{"formula": "W(110) (clean) vs. a-SiO2 (4.1 OH nm⁻²)", "case": "initial uptake of (cyclopentadienyl)tris(dimethylamido)hafnium after the inhibitor aniline (100 Pa; a full layer wherever it stays), precursor at 10 Pa", "xc": "transition-state theory on rev-vdW-DF2//r2SCAN+rVV10 (no better than guessing on published processes)", "remark": "this method missed its lab check on sticking probabilities; first steps on ideal surfaces, not a film's selectivity; one patch of a glass that a learned potential made; the slab has a lower form; this approach missed its lab check on selectivity; uptake on W(110) is rough", "log10 of the ratio of the uptake rate on W(110) to that on SiO2 at 150 °C": -6.6, "log10 of the ratio of the uptake rate on W(110) to that on SiO2 at 250 °C": -7.5, "log10 of the ratio of the uptake rate on W(110) to that on SiO2 at 350 °C": -8.0}